Simulation summary

1. Hf2Ti2N [Cmmm, No. 65]: WC (remark: doubtful: it includes the strain energy of another functional's geometry) energy relative to the composition-weighted average of Ti4N and Hf4N in their Cmmm forms -19.67 meV atom⁻¹